First-principles data

Pd3Zn2Ca (No. 191) by PET-OMat-S (machine-learned potential) (remark: doubtful: the cell and its end members may not have kept one structure) => energy of mixing from CaPd5 and CaZn5 in the P6/mmm structure -324.9 meV/atom